First-principles data

Within r2SCAN ΔSCF on r2SCAN+rVV10 geometries, an N atom (bonded to 2 C and Ta, and to Hf of the surface; N-C 1.49 Å, N-Ta 2.08 Å, N-surface Hf 2.36 Å) of intact adsorbed Ta(NMe2)5 on fluorinated (1̄11) surface of monoclinic HfO₂ with 18.3 F atoms per nm² (adsorbed at a surface density of 0.76 × 10¹⁴ per cm²) (remark: its lab check passed, but had no case like this; the surface is metastable, as it has a lower form; a bond of the surface opens) is found to have a N 1s core-level binding energy (CLBE, from the surface's pre-adsorption vacuum level, aligned to one measured peak) of 406.35 eV.